1. NaPF$_{6}$ (sodium hexafluorophosphate) (space group P1): r2SCAN, on the structure from r2SCAN+rVV10 electronic permittivity in r2SCAN 1.63
2. Cs2 O12 Ti1 W3 (space group Cm): r2SCAN, on the structure from HSE06 electronic permittivity in r2SCAN 4.75
3. F8 H22 Mg15 (space group C2/m): r2SCAN, on the structure from HSE06 electronic permittivity in r2SCAN 2.19
4. SbCl$_{3}$ (antimonous chloride) (space group P6$_{3}$/mmc): r2SCAN, on the structure from HSE06+D3 electronic permittivity in r2SCAN 3.66
5. O5 Tl4 W1 (space group P$\bar{1}$): r2SCAN, on the structure from HSE06 electronic permittivity in r2SCAN 6.43